First-principles data

reaction Ru(hfac)2(CO)2* → Ru(hfac)2(CO)* + CO* on Ru(0001), hfac: hexafluoroacetylacetonate by harmonic transition-state theory on RPBE//rev-vdW-DF2 (remark: the reactant is unbound in this method, so this means little) → log₁₀ of the forward rate constant kf (s⁻¹) at 200 °C 13.0, log₁₀ of the forward rate constant kf (s⁻¹) at 300 °C 13.1, log₁₀ of the forward rate constant kf (s⁻¹) at 400 °C 13.1
reaction Mo((CH3)3CN)2(N(CH3)2)2* + H* → Mo((CH3)3CN)2(N(CH3)2)* + HN(CH3)2* on Mo(321) by harmonic transition-state theory on RPBE//rev-vdW-DF2 (remark: only an estimate, as no saddle converged) → log₁₀(k1/s⁻¹), forward step, per site with θ = 1 for each adsorbed reactant, T = 200 °C -11.2, log₁₀(k1/s⁻¹), forward step, per site with θ = 1 for each adsorbed reactant, T = 300 °C -7.1, log₁₀(k1/s⁻¹), forward step, per site with θ = 1 for each adsorbed reactant, T = 400 °C -4.3, log10(k_rev/s⁻¹) at 300 °C, per site at unit coverages -20.9